HSE06 on r²SCAN geometries run on non-crystalline In-Ga oxide of metal composition In:Ga = 2:1, In atom (bonded to 5 O; to 6 O without the defect; 3.35 Å from the defect) at interstitial H (charge +1; as a hydroxyl; nearest metals In at 2.6 Å, In at 2.6 Å, In at 2.8 Å, Ga at 2.8 Å and Ga at 3.0 Å) (remark: such values missed their lab check, which had only other elements; a learned potential made the glass; the sign means little, as η is near 1) finished: ¹¹⁵In quadrupolar coupling constant C_Q = 167 MHz
LAK on r²SCAN geometries run on non-crystalline In-Zn oxide of metal composition In:Zn = 1:2, In atom (bonded to 5 O at 2.02 to 2.27 Å), quenched structure 7, no defects (remark: such values missed their lab check, which had only other elements; a learned potential made the glass) finished: ¹¹⁵In quadrupolar coupling constant C_Q = 109 MHz
HSE06 on r²SCAN geometries run on amorphous-phase In2O3, In atom (with a share of the trapped electrons; neighbours O at 2.04, 2.07, 2.09 and 2.12 Å; nearest metal In at 3.14 Å; 5.09 Å from the defect) at interstitial H (charge -1; as a hydroxyl; nearest metals In at 2.5 Å, In at 2.7 Å, In at 2.9 Å, In at 2.9 Å and In at 3.1 Å) (remark: such values missed their lab check, which had only other elements; a learned potential made the glass; the structure isn't a minimum in HSE06; it may ionize in a larger cell; metals trap two of the electrons, and in HSE06 such forms are almost never as stable as charge +1; the sign means little, as η is near 1) finished: ¹¹⁵In quadrupolar coupling constant C_Q = -148 MHz, asymmetry parameter η of the electric field gradient tensor = 0.83
LAK on r²SCAN geometries run on amorphous In-Ga-Zn oxide (In:Ga:Zn = 1:2:1), In atom (bonded to 4 O; to 5 O without the defect; 2.45 Å from the defect) at an O vacancy (charge 0; the missing O was bonded to 1 In, 1 Ga and 1 Zn; nearest metals Ga at 1.6 Å, Zn at 1.8 Å, In at 2.5 Å, Zn at 3.2 Å and Ga at 3.3 Å) (remark: such values missed their lab check, which had only other elements; a learned potential made the glass) finished: ¹¹⁵In quadrupolar coupling constant C_Q = -222 MHz